[LDA] GeSSe (space group No. 156): modulus of rigidity (Hill average) = 14.10 GPa, E_VRH = 37.96 GPa, stiffness matrix element C11 = 93.12 GPa, stiffness matrix element C12 = 62.89 GPa, stiffness matrix element C13 = 25.34 GPa, stiffness matrix element C33 = 33.49 GPa
[PET-OMAD-S (machine-learned potential)] Ag2Cd (space group No. 139), -1.5% (001) biaxial strain: volume = 17.6 Å^3/atom
[PET-OMat-S (machine-learned potential)] W3Mo5N8 (space group Cm), +0.5% uniaxial strain along [001]: strain energy = 0.309 meV atom⁻¹, stress along the uniaxial loading direction (positive for tension) = 2.687 GPa
[SevenNet-l3i5 (machine-learned potential)] In4SbBi3 (space group No. 38), +1.6% uniaxial deformation along [010]: strain energy = 0.361 meV atom⁻¹, stress along the uniaxial loading direction (positive for tension) = 0.232 GPa
[WC] CdGeBr6, sheet: theoretical Eg = 1.55 eV
[PBEsol] TaW (space group No. 65), ε_biax = +2.4% in the (001) plane, all other strains zero: theoretical Eg = 0.00 eV
[SevenNet-l3i5+D3(BJ) (machine-learned potential)] cubic AlP, ε_biax = +2.4% in the (110) plane, all other strains zero: minimum optical phonon frequency ω_min at the Γ point (imaginary modes negative) = 379.9 1/cm
[PBE] L12 Pt3In (space group No. 221): stiffness matrix element C44 = 85.42 GPa, νH = 0.347, longitudinal wave speed cL in a polycrystal = 4.076 km/s, speed of sound (shear waves, polycrystal) = 1.975 km/s, Debye temperature from elastic constants = 258.6 K [expt.: Debye temperature = 272 K (Cu3Au type, calorimetric, extrapolated to 0 K)]